r2SCAN+rVV10//rev-vdW-DF2 gives the reaction CH3O* → CH3* + O* on Al-terminated Al3Ti(110) (remark: the same calculation in rev-vdW-DF2 missed its lab check; may include the slab's own magnetism) an activation barrier from the adsorbed reactant of 0.92 eV.
r2SCAN gives brittle cleavage along a (111) sheet of Ti solutes occupying Cu lattice sites in cubic Cu (Fm-3m, no. 225) (4.52 Ti per nm² or 1 per 4 primitive cells of the plane, neutral cell, cut between atomic planes 2.06 Å apart) (remark: this method missed its lab check) a change in the relaxed work of separation per Ti atom (its segregation energy from the crystal to the new surface, negative if it embrittles) of -0.13 eV and a relative change in the relaxed work of separation (from the pure crystal's) of -2.9 %.
transition-state theory on HSE06-D3(BJ)//r2SCAN+rVV10 predicts that the reaction [C2H5O]* + HfCl4 → Cl* + [C2H5O]HfCl3 at a full inhibitor layer of ethanol (bound by EtOH + OH* → C2H5O* + H2O; 5.9 per nm²) on amorphous HfO2 surface with an OH density of 6.7 nm⁻² (1.19 nm² cell, gas at 10 Pa) (remark: not checked against measurements; from a constrained structure, not a true saddle; in the adsorbed product the ligand only bridges to the surface; one patch of a glass that a learned potential made; the top may be a constrained point on the way into the layer; with estimated vibrations) has a log10 of the net rate per site in s⁻¹, ignoring competing reactions (150 °C) of 1.3, a log10 of the net rate per site in s⁻¹, ignoring competing reactions (250 °C) of 0.9 and a log10 of the net rate per site in s⁻¹, ignoring competing reactions (350 °C) of 0.7.
ωB97M-V//r2SCAN+rVV10 predicts that the reaction C2H5* + H* → C2H6(g) (recombinative desorption) at two bonded surface atoms (Ga-C2H5 and N-H) on otherwise clean GaN(11-20) (1.14 nm² cell) (remark: r2SCAN+rVV10 missed its lab check on barriers) has an activation barrier of 2.27 eV and a reverse barrier (from the adsorbed products) of 1.67 eV.
ωB97M-V//r2SCAN+rVV10 predicts that the reaction La* + 3 F* + 3 C2H6(g) → La vacancy + La(C2H5)3(g) + 3 HF(g) at a top La atom (originally bonded to 9 F) on (0001) LaF3 (1.33 nm² cell) (remark: r2SCAN+rVV10 missed its lab check on which materials etch) has an overall reaction energy per atom removed of 14.86 eV.
PBE0-D3(BJ)//ωB97X-D3(BJ) predicts that the gas-phase dissociative ionization e⁻ + Ta(NEt)H3 → Ta(NEt)H2 + H⁺ + 2 e⁻ (remark: not checked against measurements) has a thermochemical threshold energy at 0 K of 16.93 eV.
harmonic transition-state theory on rev-vdW-DF2 gives the reaction Rh(acac)(cod)* → Rh(acac)* + cod* on Rh(111) precovered with 10.2 Si per nm² (1.57 nm² cell, acac: acetylacetonate, cod: 1,5-cyclooctadiene) (remark: this method missed its lab check on clean surfaces' barriers; a bond is so stretched that an adsorbate may be little more than its pieces; an adsorbed state may be short-lived; the barrier may be far too high, as the path may not begin at the reactant's lowest pose; the surface itself rearranges; only an estimate, as no saddle converged; may be too fast, as any rise to the separated fragments isn't counted) a log10 of the forward rate constant in s⁻¹ (200 °C) of -5.0, a log10 of the forward rate constant in s⁻¹ (300 °C) of -1.7 and a log10 of the forward rate constant in s⁻¹ (400 °C) of 0.6.
ωB97M-V/SMD//B3LYP-D4 gives the splitting of the silicon model compound SiH2(OH)-Si(OH)3 at the Si-Si bond by HF in water (3 further explicit waters, etchant at 1 mol/L, associative path) (remark: this method missed its lab check) a Gibbs energy of the reactant complex relative to the separated reactants (25 °C) of 14.5 kJ/mol, a Gibbs energy of the first transition state relative to the separated reactants (Si-F forms and 2 H transfers, 25 °C) of 78.2 kJ/mol, a Gibbs energy of the first intermediate relative to the separated reactants (adduct, 25 °C) of 48.5 kJ/mol, a Gibbs energy of the second transition state relative to the separated reactants (Si-Si breaks, 25 °C) of 82.5 kJ/mol, a Gibbs energy of the second intermediate relative to the separated reactants (with the bond broken and a new group on the center, 25 °C) of 69.3 kJ/mol and a Gibbs energy of the product complex relative to the separated reactants (25 °C) of -122.2 kJ/mol.
ωB97M-V//r2SCAN+rVV10 predicts that the ligand transfer F* + BCl3 → Cl* + BFCl2, which hands Cl to a top Si atom (originally bonded to 3 N and 1 F) on Si3N4(0001) (beta phase) with surface concentrations of 6.0 × 10¹⁴ F/cm² and 6.0 × 10¹⁴ NH/cm² (1.50 nm² cell) (remark: not checked against measurements) has an adsorption energy before reaction (negative if bound) of -0.41 eV, a reaction energy (from the separated reactants to the separated products) of -0.01 eV, a reaction energy (from the separated reactants to the adsorbed products, before desorption) of -0.31 eV and a desorption energy of the gaseous product of 0.30 eV.
PBEsol ΔSCF on r2SCAN geometries predicts that a Hf atom (bonded to 7 O at 2.00 to 2.29 Å; 5.5 Å into the monoclinic HfO2(010) from the electrode's outer plane) in a stack of stack of HfO2 (monoclinic, (010) orientation) between TiN(001) electrodes with its oxygen content raised by 3.7 atoms/nm² (remark: atoms' shifts narrowly missed their lab check; one small model of the interface; the oxide's binding energies are probably too high) has a difference of the Hf 4f binding energy from that of gaseous HfF4 (the solid's counted from the Fermi level, and the gas's from the vacuum level) of -8.46 eV.
LDA gives vacancy-compensated Ba-doped Pca2₁ Hf0.5Zr0.5O2, Ba on 3.12% of cation sites and vacancies on 1.56% of O sites ((111) film at 0% biaxial strain, one quasi-random Zr16Hf15BaO63 cell, single domain, axis 1 the long one and 3 along the polarization as counted from fluorite) (remark: not checked against measurements) a piezoelectric constant e33 of -1.69 C/m², a piezoelectric constant e31 of -1.19 C/m², a piezoelectric constant e32 of -1.70 C/m², a piezoelectric constant e15 of -0.17 C/m² and a piezoelectric constant e24 of 0.66 C/m².
PBEsol ΔSCF on r2SCAN geometries gives B on Be's site in wurtzite BeO (P63mc) (charge +1, atom: Be with 4 O at 1.63 to 1.72 Å, 2.7 Å from the defect) (remark: such values missed their lab check, which had only other elements) a core-level Be 1s binding-energy shift (relative to the perfect crystal) of 0.80 eV.
B2GP-PLYP-D3(BJ)//ωB97X-D3(BJ) gives H⁺ fragment ion production via e⁻ + AsH(CF3) → As(CF3) + H⁺ + 2e⁻ in the gas phase (remark: not checked against measurements) a thermochemical threshold energy at 0 K of 16.44 eV.
r2SCAN ΔSCF on r2SCAN+rVV10 geometries gives a C atom (in C2H4O2; bonded to 2 O and C, and to Si of the surface) of reacted acetic acid (inserted into a surface Si-Si bond) on Si(100)-(2×1):H with H–Si–Si–H dimers (coverage 0.85 per nm²) (remark: other products may be lower) a core-level C 1s binding energy (from the vacuum level of the adsorbate-free surface, calibrated to one measured line) of 291.98 eV.
RPBE on r2SCAN geometries predicts that Au on Ti's site in amorphous Ti42C17N41 (mean over sites) (remark: not checked against measurements; a learned potential made the glass; some hops differ from the host atom's; some hops don't start from their lowest state; sites were chosen for an easy hop of the host's atom) has a binding energy to a neighbouring Ti vacancy (positive if they attract) of 0.42 eV.
HSE06-D3(BJ)//r2SCAN+rVV10 gives the etch reaction CaF2(s) + 2 Hacac(g) → Ca(acac)2(g) + 2 HF(g) of bulk CaF2 (Fm-3m) (remark: only r2SCAN+rVV10 has a lab check's verdict) an overall reaction energy per atom removed of 3.30 eV.